Relaxed structures from a DFT study of C on Si's site at the C core of the basal 30° Shockley partial in SiC (P63mc)

They can include metastable forms and reference structures, such as a clean host or a free molecule. Learned potentials proposed many of the starting structures, and made any amorphous part.

The defect in the dipole's cell (C449Si447, charge -1, net moment 1 μB), relaxed in r2SCAN:
896
Lattice="19.1785 -20.1684 -0.681 18.2296 20.1684 0.7312 0 0 12.3107" pbc="T T T"
Si 20.813 -2.199 0.136
C 15.353 -0.336 0.08
C 17.269 -17.958 0.192
Si 20.841 -17.335 0.194
C 20.888 -15.443 0.249
C 20.896 -5.353 0.245
Si 19.102 -4.728 0.234
C 19.049 -2.834 0.164
C 24.432 -2.8 0.187
Si 15.466 -2.221 0.199
Si 26.208 -2.137 0.198
C 15.551 -15.436 0.286
Si 19.115 -14.81 0.26
C 19.141 -12.914 0.291
C 24.498 -12.923 0.313
Si 15.584 -12.287 0.326
Si 20.925 -12.29 0.291
C 15.591 -10.402 0.326
C 20.932 -10.398 0.303
Si 17.367 -9.77 0.304
Si 22.713 -9.762 0.323
C 17.359 -7.877 0.288
C 22.706 -7.86 0.318
Si 15.578 -7.256 0.304
Si 20.917 -7.243 0.286
C 15.555 -5.371 0.278
Si 13.77 -4.744 0.318
Si 24.473 -4.696 0.28
C 13.715 -2.852 0.288
C 10.504 -0.316 0.272
C 13.805 -12.904 0.366
C 10.258 -10.388 0.429
C 26.287 -10.404 0.382
Si 12.037 -9.768 0.378
Si 28.071 -9.772 0.448
C 12.035 -7.887 0.361
Si 10.258 -7.266 0.416
Si 26.285 -7.213 0.391
C 10.262 -5.394 0.421
C 26.281 -5.3 0.359
Si 10.328 -2.211 0.387
C 28.067 -7.858 0.475
Si 8.508 -4.74 0.503
Si 29.896 -4.701 0.543
C 31.674 -5.353 0.595
C 8.544 -2.844 0.555
C 29.94 -2.803 0.604
C 3.237 -2.838 0.666
Si 5.025 -2.212 0.65
Si 31.754 -2.193 0.69
C 5.112 -0.319 0.744
Si 8.762 0.303 0.712
C 31.879 -0.298 0.837
Si 3.352 0.313 0.773
Si 35.423 0.32 0.838
Si 30.142 0.343 0.911
C 3.432 2.203 0.872
Si 7.046 2.801 0.939
C 8.832 2.166 0.998
C 30.201 2.242 1.026
Si 33.74 2.844 0.962
C 7.083 4.697 0.994
Si 5.301 5.342 0.963
Si 7.111 7.858 1.037
Si 28.479 2.972 1.143
Si 10.69 5.272 1.109
Si 32.017 5.375 1.07
C 10.688 7.197 1.116
C 12.473 4.608 1.218
C 28.489 4.827 1.164
Si 26.709 5.423 1.241
C 26.708 7.3 1.232
Si 12.467 7.839 1.195
Si 28.488 7.909 1.173
C 12.463 9.745 1.21
Si 24.929 10.408 1.228
C 24.934 12.29 1.224
Si 12.473 12.918 1.245
C 24.996 2.253 1.315
Si 12.488 2.662 1.302
C 23.181 4.754 1.321
Si 16.071 5.34 1.318
Si 21.402 5.373 1.34
C 16.051 7.238 1.276
C 21.384 7.266 1.307
Si 17.825 7.872 1.3
Si 23.154 7.901 1.284
C 17.817 9.762 1.289
C 23.152 9.78 1.266
Si 14.246 10.382 1.257
Si 19.597 10.399 1.291
C 14.253 12.285 1.279
C 19.605 12.293 1.299
Si 17.829 12.913 1.307
Si 23.165 12.919 1.27
C 17.855 14.804 1.339
C 23.185 14.802 1.301
Si 16.084 15.436 1.338
Si 21.421 15.438 1.337
Si 25.071 0.353 1.437
C 14.326 2.157 1.409
C 19.701 2.214 1.426
Si 17.909 2.831 1.423
Si 23.22 2.866 1.371
C 17.862 4.722 1.353
C 16.135 17.332 1.4
Si 17.927 17.964 1.418
C 23.34 -0.297 1.526
Si 19.796 0.318 1.532
C 18.004 19.859 1.496
C 18.047 -0.325 1.571
Si 14.447 0.272 1.613
C 19.933 -17.96 1.719
Si 18.169 -17.33 1.739
C 16.387 -2.85 1.736
C 21.729 -2.822 1.697
Si 18.141 -2.212 1.688
Si 23.499 -2.181 1.691
C 18.215 -15.44 1.793
Si 16.446 -14.806 1.824
Si 21.792 -14.815 1.798
C 21.817 -12.915 1.829
Si 18.251 -12.29 1.835
Si 23.605 -12.293 1.85
C 18.26 -10.403 1.841
Si 20.038 -9.768 1.839
C 20.031 -7.872 1.826
Si 18.247 -7.253 1.82
C 18.225 -5.366 1.785
C 23.582 -5.334 1.821
Si 16.437 -4.741 1.799
Si 21.781 -4.718 1.778
C 27.206 -2.722 1.817
C 16.47 -12.913 1.855
Si 12.923 -12.274 1.915
C 12.928 -10.398 1.908
C 23.609 -10.395 1.869
Si 14.703 -9.772 1.87
Si 25.393 -9.761 1.912
C 14.697 -7.885 1.853
C 25.388 -7.848 1.919
Si 12.916 -7.266 1.89
Si 23.597 -7.23 1.861
C 12.903 -5.387 1.88
Si 27.191 -4.656 1.904
Si 12.854 -2.291 1.874
Si 9.366 -9.767 1.975
C 9.367 -7.891 1.961
Si 7.597 -7.26 2.02
Si 28.966 -7.227 2.032
C 7.61 -5.382 2.042
Si 11.121 -4.761 1.955
C 11.092 -2.865 1.98
C 12.799 -0.471 1.96
C 28.976 -5.32 2.05
Si 5.851 -4.737 2.107
Si 7.684 -2.231 2.13
Si 29.052 -2.161 2.144
Si 32.583 -4.725 2.158
C 5.892 -2.845 2.168
C 32.633 -2.827 2.227
Si 2.36 -2.206 2.215
C 7.824 -0.341 2.239
Si 34.433 -2.203 2.266
C 2.432 -0.311 2.289
Si 0.676 0.318 2.314
Si 6.036 0.296 2.292
Si 27.634 0.55 2.348
C 34.52 -0.307 2.365
Si 32.762 0.328 2.402
C 6.122 2.186 2.447
Si 4.345 2.822 2.431
C 29.273 -0.294 2.455
C 32.844 2.218 2.496
C 4.391 4.717 2.487
Si 9.774 2.729 2.618
Si 31.092 2.861 2.567
C 9.787 4.647 2.624
C 31.124 4.75 2.615
Si 7.998 5.309 2.558
C 8.006 7.222 2.582
Si 9.792 7.841 2.646
C 27.618 2.369 2.706
Si 29.369 5.419 2.695
C 13.367 7.203 2.742
C 29.376 7.296 2.704
C 9.787 9.75 2.675
Si 11.569 10.386 2.74
Si 25.85 2.919 2.825
C 25.826 4.792 2.798
Si 13.379 5.286 2.769
Si 24.052 5.399 2.844
C 18.72 7.253 2.845
C 24.043 7.284 2.82
Si 15.147 7.851 2.801
Si 20.493 7.885 2.843
Si 25.817 7.908 2.777
C 15.14 9.749 2.801
C 20.487 9.771 2.828
C 25.817 9.782 2.759
Si 16.923 10.389 2.825
Si 22.264 10.407 2.809
C 11.57 12.296 2.769
C 16.932 12.287 2.84
C 22.271 12.296 2.81
Si 15.153 12.911 2.828
Si 20.499 12.918 2.838
C 11.59 2.096 2.873
C 22.354 2.23 2.929
Si 15.225 2.804 2.937
C 15.184 4.696 2.853
C 20.525 4.736 2.89
Si 18.742 5.358 2.884
C 15.179 14.805 2.861
C 20.522 14.805 2.869
Si 18.755 15.437 2.887
C 18.802 17.331 2.945
C 26.052 -0.247 2.991
Si 22.442 0.335 3.046
C 17.033 2.2 2.971
Si 20.573 2.847 2.95
C 15.426 -0.347 3.149
C 20.697 -0.311 3.091
Si 17.156 0.304 3.096
C 19.05 -2.835 3.242
Si 20.812 -2.199 3.215
C 17.269 -17.957 3.268
Si 20.836 -17.333 3.271
C 20.886 -15.441 3.326
Si 19.113 -14.81 3.338
C 20.897 -5.354 3.324
Si 19.104 -4.729 3.312
C 24.447 -2.787 3.264
Si 15.501 -2.234 3.277
Si 26.235 -2.118 3.282
Si 11.778 0.225 3.33
C 15.552 -15.435 3.363
C 13.805 -12.905 3.443
C 19.14 -12.914 3.369
C 24.498 -12.922 3.391
Si 15.585 -12.289 3.403
Si 20.924 -12.29 3.369
C 15.594 -10.406 3.402
C 20.931 -10.398 3.381
Si 17.371 -9.775 3.382
Si 22.713 -9.763 3.401
C 12.036 -7.897 3.439
C 17.367 -7.885 3.365
C 22.706 -7.862 3.396
Si 15.588 -7.269 3.382
Si 20.918 -7.244 3.364
C 15.575 -5.391 3.356
C 26.283 -5.3 3.435
Si 13.795 -4.785 3.407
Si 24.478 -4.69 3.357
C 13.774 -2.916 3.381
C 10.256 -10.389 3.506
C 26.287 -10.403 3.46
Si 12.037 -9.775 3.455
Si 28.071 -9.771 3.524
Si 10.255 -7.287 3.49
Si 26.285 -7.213 3.468
C 10.251 -5.423 3.498
C 28.067 -7.857 3.552
Si 8.483 -4.781 3.59
Si 29.894 -4.702 3.625
Si 10.242 -2.323 3.611
C 31.673 -5.353 3.673
C 8.482 -2.912 3.656
C 3.226 -2.841 3.739
C 29.936 -2.805 3.694
Si 5.01 -2.214 3.724
Si 31.749 -2.189 3.774
C 5.084 -0.321 3.8
Si 3.333 0.313 3.837
C 31.86 -0.295 3.933
Si 8.596 0.261 3.882
Si 35.424 0.32 3.913
C 3.425 2.204 3.948
Si 30.102 0.351 4.006
Si 7.035 2.802 4.026
Si 33.739 2.845 4.038
Si 5.298 5.343 4.042
C 8.811 2.141 4.089
C 30.204 2.24 4.11
C 7.079 4.697 4.074
Si 32.017 5.374 4.147
Si 7.11 7.859 4.116
C 10.219 -0.518 4.192
Si 28.473 2.928 4.229
C 28.485 4.803 4.245
Si 10.694 5.29 4.19
C 10.688 7.207 4.195
C 12.496 4.672 4.31
Si 26.71 5.417 4.319
C 26.708 7.296 4.31
Si 12.471 7.839 4.27
Si 28.486 7.909 4.251
C 12.465 9.745 4.286
C 23.151 9.78 4.342
Si 14.248 10.383 4.334
Si 24.929 10.407 4.304
C 24.934 12.29 4.298
Si 12.473 12.919 4.323
Si 23.164 12.916 4.345
C 24.996 2.262 4.39
Si 12.529 2.774 4.398
Si 23.221 2.866 4.447
C 17.861 4.722 4.429
C 23.18 4.754 4.398
Si 16.069 5.339 4.393
Si 21.401 5.373 4.418
C 16.049 7.238 4.351
C 21.383 7.266 4.385
Si 17.824 7.872 4.376
Si 23.153 7.9 4.36
C 17.817 9.762 4.367
Si 19.597 10.399 4.368
C 14.254 12.286 4.357
C 19.605 12.292 4.376
Si 17.829 12.913 4.384
C 17.855 14.803 4.416
C 23.181 14.798 4.374
Si 16.084 15.436 4.415
Si 21.417 15.436 4.413
Si 25.109 0.37 4.499
C 14.354 2.179 4.485
C 19.703 2.215 4.505
Si 17.911 2.832 4.5
C 16.135 17.332 4.476
Si 17.926 17.963 4.493
C 23.359 -0.288 4.589
Si 19.801 0.319 4.617
C 18.003 19.859 4.57
C 18.056 -0.322 4.66
Si 14.539 0.284 4.667
C 19.929 -17.959 4.797
Si 18.166 -17.33 4.816
C 16.4 -2.851 4.823
C 21.731 -2.819 4.774
Si 18.15 -2.21 4.772
Si 23.502 -2.173 4.764
C 12.857 -0.383 4.784
C 18.213 -15.44 4.872
Si 16.445 -14.806 4.903
Si 21.788 -14.811 4.876
C 16.469 -12.913 4.934
C 21.815 -12.912 4.907
Si 18.251 -12.29 4.914
Si 23.605 -12.294 4.928
C 18.26 -10.403 4.92
C 23.609 -10.395 4.947
Si 14.709 -9.78 4.949
Si 20.039 -9.768 4.918
C 14.71 -7.9 4.931
C 20.032 -7.873 4.905
Si 18.249 -7.254 4.898
Si 23.597 -7.23 4.938
C 18.229 -5.367 4.865
C 23.582 -5.334 4.896
Si 16.444 -4.743 4.88
Si 21.782 -4.716 4.855
C 27.197 -2.732 4.898
Si 12.883 -2.277 4.903
Si 12.924 -12.275 4.993
C 12.929 -10.399 4.987
Si 25.393 -9.76 4.99
C 9.365 -7.897 5.042
C 25.388 -7.847 4.997
Si 12.931 -7.295 4.971
C 12.932 -5.436 4.96
Si 11.159 -4.845 5.024
Si 27.189 -4.659 4.982
C 11.175 -3.019 5.027
Si 9.365 -9.771 5.054
Si 7.592 -7.272 5.104
Si 28.966 -7.229 5.109
C 7.595 -5.401 5.13
C 28.974 -5.323 5.129
Si 5.835 -4.749 5.187
Si 32.585 -4.726 5.235
C 5.848 -2.865 5.248
Si 7.613 -2.242 5.213
Si 29.022 -2.149 5.223
C 32.639 -2.83 5.303
Si 2.355 -2.207 5.293
Si 34.437 -2.203 5.343
C 7.62 -0.354 5.33
C 2.425 -0.311 5.365
C 34.529 -0.307 5.44
Si 0.671 0.318 5.391
Si 5.933 0.302 5.382
C 29.161 -0.263 5.516
Si 32.776 0.329 5.471
C 6.096 2.19 5.526
Si 4.332 2.831 5.51
C 32.848 2.22 5.573
Si 31.096 2.863 5.641
C 4.385 4.722 5.565
Si 8.001 5.307 5.634
Si 9.794 2.728 5.686
C 9.794 4.649 5.698
C 31.126 4.751 5.692
C 8.007 7.222 5.66
Si 9.792 7.846 5.725
C 27.589 2.372 5.779
Si 29.37 5.421 5.764
C 13.373 7.225 5.826
C 29.376 7.297 5.779
C 9.787 9.754 5.753
C 25.815 9.78 5.836
Si 11.57 10.386 5.817
C 11.57 12.296 5.846
C 10.251 -0.528 5.924
C 11.637 2.147 5.933
Si 25.835 2.929 5.9
C 15.188 4.709 5.935
C 25.82 4.798 5.878
Si 13.39 5.321 5.859
Si 24.049 5.402 5.922
C 18.719 7.253 5.923
C 24.04 7.285 5.898
Si 15.151 7.859 5.879
Si 20.492 7.885 5.921
Si 25.816 7.907 5.854
C 15.144 9.754 5.879
C 20.487 9.771 5.906
Si 16.925 10.391 5.903
Si 22.264 10.406 5.886
C 16.933 12.289 5.918
C 22.272 12.294 5.888
Si 15.154 12.911 5.906
Si 20.499 12.917 5.916
C 15.181 14.804 5.938
C 20.521 14.803 5.947
C 25.946 -0.285 6.047
C 22.357 2.23 6.008
Si 15.234 2.817 6.018
Si 20.574 2.846 6.029
C 20.525 4.736 5.969
Si 18.741 5.358 5.962
Si 18.754 15.436 5.965
C 18.798 17.33 6.022
Si 22.453 0.336 6.118
Si 27.588 0.554 6.142
C 17.037 2.205 6.052
C 15.422 -0.333 6.241
C 20.703 -0.31 6.174
Si 11.877 0.253 6.214
Si 17.154 0.309 6.186
C 17.269 -17.958 6.348
Si 20.831 -17.33 6.35
C 19.051 -2.832 6.326
C 24.43 -2.799 6.343
Si 20.815 -2.198 6.296
C 15.551 -15.435 6.442
C 20.883 -15.439 6.404
Si 19.111 -14.808 6.416
C 19.139 -12.913 6.448
Si 20.924 -12.289 6.448
C 17.366 -7.882 6.444
Si 20.918 -7.243 6.442
C 15.572 -5.38 6.435
C 20.897 -5.353 6.402
Si 19.104 -4.727 6.393
Si 24.472 -4.696 6.435
C 13.764 -2.877 6.444
Si 15.501 -2.221 6.356
Si 26.207 -2.137 6.353
C 13.805 -12.905 6.522
C 24.5 -12.925 6.468
Si 15.584 -12.289 6.483
C 15.594 -10.407 6.484
C 20.931 -10.397 6.46
C 26.287 -10.403 6.537
Si 12.038 -9.776 6.536
Si 17.37 -9.773 6.461
Si 22.713 -9.762 6.479
C 12.036 -7.899 6.521
C 22.706 -7.86 6.474
Si 15.586 -7.263 6.46
Si 26.285 -7.212 6.547
C 26.28 -5.299 6.514
Si 13.791 -4.764 6.477
Si 10.267 -2.328 6.511
C 10.257 -10.392 6.586
Si 28.071 -9.77 6.603
C 28.067 -7.857 6.63
Si 10.253 -7.291 6.574
C 10.251 -5.432 6.575
Si 8.487 -4.779 6.659
Si 29.896 -4.701 6.698
C 8.493 -2.903 6.704
C 31.674 -5.353 6.751
C 3.215 -2.844 6.82
C 29.94 -2.803 6.759
Si 4.992 -2.216 6.807
Si 31.755 -2.193 6.845
Si 8.683 0.218 6.819
C 5.036 -0.323 6.895
Si 3.308 0.316 6.927
C 31.88 -0.298 6.992
Si 35.423 0.32 6.994
C 3.416 2.208 7.027
Si 30.142 0.343 7.066
C 8.843 2.11 7.146
Si 7.049 2.78 7.093
Si 33.739 2.844 7.117
C 7.087 4.684 7.148
Si 5.303 5.337 7.118
C 30.201 2.242 7.181
Si 32.016 5.374 7.226
Si 7.111 7.859 7.193
Si 28.479 2.972 7.298
C 28.489 4.827 7.319
Si 10.695 5.296 7.267
C 10.688 7.213 7.272
Si 28.487 7.906 7.33
C 12.498 4.692 7.39
Si 26.708 5.422 7.396
C 16.05 7.243 7.432
C 26.707 7.299 7.388
Si 12.471 7.846 7.352
Si 23.152 7.899 7.439
C 12.465 9.749 7.365
C 17.818 9.764 7.445
C 23.15 9.779 7.421
Si 14.249 10.385 7.412
Si 19.598 10.4 7.446
Si 24.928 10.404 7.384
C 14.254 12.288 7.435
C 24.931 12.283 7.381
Si 12.473 12.919 7.401
Si 23.162 12.913 7.426
C 24.996 2.253 7.472
Si 12.529 2.797 7.471
Si 23.22 2.866 7.528
C 17.861 4.724 7.51
C 23.18 4.754 7.477
Si 16.071 5.345 7.474
Si 21.401 5.373 7.496
C 21.382 7.265 7.463
Si 17.825 7.874 7.455
C 19.606 12.293 7.455
Si 17.83 12.914 7.463
C 17.856 14.804 7.495
C 23.176 14.793 7.457
Si 16.084 15.436 7.494
Si 21.413 15.433 7.493
Si 25.071 0.353 7.594
C 14.347 2.193 7.562
C 19.701 2.216 7.584
Si 17.91 2.834 7.581
C 16.135 17.332 7.556
Si 17.927 17.963 7.574
C 18.041 -0.318 7.749
C 23.34 -0.297 7.685
Si 14.477 0.298 7.741
Si 19.794 0.32 7.7
C 18.005 19.859 7.653
Si 23.499 -2.181 7.848
C 12.746 -0.353 7.807
C 19.93 -17.959 7.877
Si 18.167 -17.33 7.895
C 18.214 -15.44 7.95
C 18.223 -5.362 7.943
Si 21.781 -4.717 7.935
C 16.385 -2.838 7.909
C 21.729 -2.821 7.856
Si 18.141 -2.207 7.855
Si 16.446 -14.806 7.981
Si 21.79 -14.813 7.952
C 16.47 -12.913 8.013
C 21.816 -12.913 7.984
Si 18.251 -12.289 7.992
Si 23.606 -12.294 8.005
C 18.259 -10.401 7.999
C 23.609 -10.396 8.024
Si 14.705 -9.773 8.026
Si 20.038 -9.767 7.996
C 14.702 -7.887 8.008
C 20.03 -7.87 7.983
Si 12.923 -7.269 8.047
Si 18.246 -7.25 7.977
Si 23.597 -7.23 8.017
C 12.916 -5.394 8.034
C 23.582 -5.334 7.977
Si 16.436 -4.732 7.96
C 27.207 -2.721 7.973
Si 12.84 -2.236 7.96
Si 12.923 -12.274 8.072
C 12.929 -10.399 8.067
Si 9.365 -9.769 8.134
Si 25.393 -9.761 8.068
C 9.365 -7.896 8.123
C 25.388 -7.848 8.075
Si 11.139 -4.783 8.084
Si 27.191 -4.655 8.059
C 11.123 -2.919 8.057
Si 7.593 -7.268 8.181
Si 28.966 -7.227 8.187
C 7.6 -5.397 8.204
C 28.976 -5.32 8.206
Si 5.841 -4.744 8.261
Si 32.583 -4.725 8.314
C 5.864 -2.859 8.317
Si 7.644 -2.236 8.274
Si 29.052 -2.16 8.3
C 7.692 -0.353 8.345
C 32.633 -2.827 8.383
Si 2.356 -2.207 8.376
Si 34.434 -2.203 8.422
Si 5.973 0.295 8.426
C 2.426 -0.312 8.459
C 34.522 -0.307 8.522
Si 0.673 0.318 8.477
Si 27.634 0.55 8.504
C 29.273 -0.294 8.611
Si 32.763 0.328 8.558
C 6.105 2.185 8.595
Si 4.339 2.826 8.583
C 4.388 4.719 8.641
C 32.844 2.218 8.652
Si 9.785 2.724 8.75
Si 31.092 2.861 8.722
Si 8 5.307 8.708
C 8.005 7.223 8.736
C 9.788 4.651 8.768
C 31.124 4.749 8.771
Si 9.791 7.846 8.802
C 9.786 9.754 8.831
C 27.618 2.369 8.861
Si 13.386 5.32 8.943
Si 29.369 5.419 8.851
C 13.371 7.225 8.909
C 29.376 7.296 8.861
Si 25.817 7.907 8.933
C 25.815 9.781 8.916
Si 11.569 10.387 8.896
C 11.57 12.297 8.925
C 11.619 2.17 8.987
Si 25.85 2.919 8.981
C 15.185 4.713 9.015
C 20.524 4.736 9.047
C 25.826 4.792 8.954
Si 18.74 5.359 9.042
Si 24.052 5.399 9
C 18.719 7.254 9.002
C 24.042 7.284 8.976
Si 15.151 7.86 8.96
Si 20.492 7.885 8.999
C 15.143 9.755 8.958
C 20.487 9.771 8.984
Si 16.925 10.391 8.981
Si 22.264 10.406 8.966
C 16.933 12.289 8.996
C 22.271 12.294 8.969
Si 15.154 12.912 8.984
Si 20.499 12.917 8.996
C 15.18 14.805 9.017
C 20.521 14.803 9.028
Si 18.754 15.436 9.045
C 26.053 -0.247 9.147
C 17.027 2.207 9.131
C 22.352 2.23 9.086
Si 15.228 2.822 9.098
Si 20.571 2.847 9.108
C 18.8 17.33 9.104
Si 22.441 0.336 9.204
C 15.343 -0.317 9.333
C 20.694 -0.311 9.254
Si 11.753 0.285 9.261
Si 17.112 0.313 9.268
C 17.269 -17.958 9.425
Si 20.839 -17.334 9.428
C 19.047 -2.832 9.404
C 24.448 -2.787 9.419
Si 15.468 -2.204 9.438
Si 20.81 -2.198 9.374
Si 26.236 -2.118 9.437
C 10.191 -0.49 9.388
C 15.552 -15.435 9.519
C 20.887 -15.442 9.482
Si 19.114 -14.81 9.493
C 19.14 -12.914 9.525
C 24.498 -12.923 9.546
Si 20.925 -12.289 9.525
C 20.931 -10.397 9.537
Si 17.367 -9.769 9.538
C 17.359 -7.875 9.521
Si 15.577 -7.251 9.537
Si 20.917 -7.243 9.52
C 15.554 -5.363 9.512
C 20.895 -5.352 9.481
Si 19.101 -4.727 9.47
Si 24.479 -4.69 9.513
C 13.715 -2.817 9.53
C 13.806 -12.904 9.6
Si 15.584 -12.287 9.56
C 15.592 -10.403 9.561
C 26.287 -10.404 9.615
Si 12.037 -9.769 9.612
Si 22.713 -9.763 9.557
C 12.035 -7.889 9.595
C 22.705 -7.861 9.552
Si 10.256 -7.271 9.646
Si 26.285 -7.213 9.623
C 10.255 -5.402 9.646
C 26.283 -5.3 9.59
Si 13.769 -4.727 9.56
Si 10.236 -2.259 9.596
C 10.257 -10.387 9.664
Si 28.071 -9.771 9.681
C 28.067 -7.857 9.708
Si 8.487 -4.764 9.734
C 31.673 -5.353 9.829
Si 29.895 -4.702 9.781
C 8.485 -2.9 9.781
C 29.936 -2.805 9.849
C 3.232 -2.84 9.899
Si 5.019 -2.214 9.883
Si 31.749 -2.189 9.93
Si 8.664 0.245 9.903
C 5.101 -0.322 9.976
Si 3.345 0.312 10.007
C 31.86 -0.295 10.089
Si 35.425 0.32 10.072
C 3.429 2.204 10.105
Si 30.102 0.351 10.161
C 8.817 2.134 10.213
Si 7.043 2.793 10.163
Si 33.74 2.845 10.195
C 7.081 4.693 10.224
Si 5.301 5.34 10.195
C 30.204 2.24 10.265
Si 10.69 5.291 10.34
Si 32.018 5.375 10.304
C 10.687 7.209 10.349
Si 7.11 7.858 10.27
Si 28.473 2.928 10.385
C 28.485 4.803 10.401
Si 12.469 7.843 10.432
Si 28.487 7.91 10.408
C 12.464 9.748 10.444
C 24.996 2.262 10.545
Si 12.511 2.773 10.532
C 12.486 4.674 10.473
Si 26.711 5.417 10.474
C 16.049 7.241 10.511
C 21.383 7.266 10.54
C 26.709 7.297 10.465
Si 17.825 7.873 10.534
Si 23.154 7.901 10.516
C 17.818 9.763 10.523
C 23.151 9.78 10.499
Si 14.248 10.384 10.491
Si 19.597 10.399 10.525
Si 24.929 10.409 10.463
C 14.254 12.287 10.512
C 19.605 12.293 10.533
C 24.935 12.291 10.461
Si 12.473 12.919 10.479
Si 17.83 12.914 10.541
Si 23.165 12.918 10.505
C 23.183 14.799 10.536
C 14.335 2.209 10.644
Si 23.221 2.867 10.602
C 17.859 4.723 10.589
C 23.18 4.755 10.554
Si 16.068 5.343 10.555
Si 21.402 5.374 10.573
C 17.856 14.804 10.573
Si 16.085 15.436 10.572
Si 21.42 15.436 10.571
C 16.136 17.332 10.633
C 23.361 -0.288 10.744
Si 25.11 0.37 10.654
C 19.697 2.215 10.662
Si 17.905 2.833 10.66
Si 17.928 17.963 10.652
C 18.005 19.859 10.733
C 18.028 -0.32 10.817
Si 19.785 0.319 10.773
C 21.733 -2.819 10.929
Si 18.133 -2.209 10.928
Si 23.504 -2.174 10.919
Si 14.399 0.329 10.864
C 19.935 -17.96 10.954
Si 18.169 -17.331 10.973
C 18.215 -15.441 11.027
Si 21.792 -14.814 11.03
C 18.219 -5.362 11.02
Si 16.43 -4.731 11.035
Si 21.783 -4.716 11.011
C 16.374 -2.839 10.978
C 12.598 -0.24 11.019
Si 16.446 -14.806 11.058
C 16.47 -12.913 11.09
C 21.817 -12.914 11.062
Si 12.924 -12.272 11.148
Si 18.251 -12.289 11.069
Si 23.605 -12.294 11.083
C 12.928 -10.395 11.143
C 18.258 -10.4 11.075
C 23.609 -10.395 11.102
Si 14.703 -9.769 11.103
Si 20.037 -9.767 11.073
Si 25.394 -9.761 11.145
C 14.698 -7.883 11.085
C 20.028 -7.87 11.06
Si 12.92 -7.264 11.121
Si 18.243 -7.249 11.054
Si 23.598 -7.23 11.093
C 12.907 -5.39 11.108
C 23.583 -5.334 11.051
Si 27.189 -4.659 11.138
C 11.106 -2.91 11.147
C 27.198 -2.732 11.054
Si 12.794 -2.179 11.078
Si 9.367 -9.762 11.211
C 9.369 -7.883 11.199
C 25.388 -7.847 11.152
Si 11.134 -4.768 11.169
Si 7.598 -7.257 11.261
Si 28.966 -7.229 11.265
C 7.61 -5.381 11.288
C 28.974 -5.324 11.284
Si 5.851 -4.737 11.342
Si 32.585 -4.726 11.391
C 5.886 -2.849 11.404
Si 7.671 -2.223 11.355
Si 29.022 -2.149 11.379
C 32.638 -2.83 11.459
Si 2.365 -2.206 11.452
Si 34.436 -2.203 11.499
C 2.442 -0.311 11.532
C 7.777 -0.339 11.476
Si 6.026 0.297 11.531
C 34.528 -0.308 11.597
Si 0.681 0.317 11.552
Si 32.775 0.329 11.627
C 29.161 -0.263 11.672
C 6.12 2.188 11.678
C 32.848 2.219 11.729
Si 4.347 2.824 11.662
C 4.391 4.718 11.719
Si 9.764 2.722 11.807
Si 31.096 2.863 11.796
C 9.792 4.641 11.844
C 31.126 4.751 11.848
Si 7.998 5.305 11.785
C 8.006 7.22 11.814
C 27.589 2.372 11.934
Si 29.371 5.422 11.92
C 29.377 7.298 11.934
Si 9.792 7.841 11.881
C 9.786 9.751 11.909
C 11.545 0.407 11.968
C 11.569 1.987 12.006
C 25.82 4.799 12.033
Si 13.378 5.299 12.021
C 13.368 7.212 11.987
Si 15.148 7.854 12.038
Si 25.818 7.909 12.01
C 15.141 9.751 12.035
C 25.818 9.784 11.993
Si 11.569 10.386 11.974
Si 22.264 10.408 12.043
C 11.57 12.296 12.002
C 22.272 12.296 12.046
Si 25.835 2.93 12.055
C 15.182 4.706 12.097
C 20.526 4.736 12.124
Si 18.742 5.358 12.119
Si 24.05 5.403 12.077
C 18.721 7.254 12.079
C 24.042 7.287 12.053
Si 20.493 7.885 12.077
C 20.487 9.772 12.062
Si 16.924 10.39 12.059
C 16.932 12.288 12.074
Si 15.154 12.911 12.062
Si 20.5 12.918 12.073
C 15.18 14.804 12.094
C 20.524 14.805 12.105
Si 18.756 15.437 12.122
C 25.946 -0.285 12.202
C 17.022 2.202 12.21
C 22.356 2.23 12.162
Si 15.218 2.816 12.181
Si 20.573 2.846 12.184
C 18.804 17.332 12.181
C 20.703 -0.312 12.321
Si 17.113 0.306 12.338
Si 22.452 0.335 12.27
Si 27.589 0.554 12.297
